PET-OMAD-S (machine-learned potential) predicts that HfY2N3 (I4/mmm, tetragonal) has a softest optical mode frequency at q = 0 (negative if unstable) of 143.7 cm⁻¹. DFT (PBEsol) gives AlZr4 (I4/m, tetragonal) a softest optical mode frequency at q = 0 (negative if unstable) of 47.64 cm⁻¹. DFT (PBEsol) predicts that Pt2CoRh (R-3m, rhombohedral) has a softest optical mode frequency at q = 0 (negative if unstable) of 66.68 cm⁻¹. DFT (PBEsol) gives Ba3Pd2Zn4 (C2/m) a softest optical mode frequency at q = 0 (negative if unstable) of 46.24 cm⁻¹.